Computed values

| formula | case | theory | remark | result |
|---|---|---|---|---|
| a-Ga-Zn-O (cation ratio Ga:Zn = 1:2) | O atom (bonded to 4 Zn; 2.89 Å from the defect) at an O vacancy (charge 0; the missing O was bonded to 1 Ga and 3 Zn; nearest metals Zn at 1.5 Å, Ga at 1.7 Å, Zn at 2.2 Å, Zn at 2.2 Å and Zn at 3.3 Å) | r²SCAN | not checked against measurements; a learned potential made the glass; with the core hole its sign may differ | O 1s binding energy shift without final-state effects, relative to the O average in the defect-free film 0.01 eV; initial-state contribution to the O 1s binding energy shift, referenced to the same atom with no defect present 0.20 eV |
| interstitial Mn in organosilicate glass (SiCOH) with CH2 making up a quarter of the inter-silicon bridges | Fermi level in the centre of the gap | HSE06 on r2SCAN geometries | not checked against measurements; the glass is a bond-switching model; no lower charge was tried | energetically favoured charge state 0.00 e |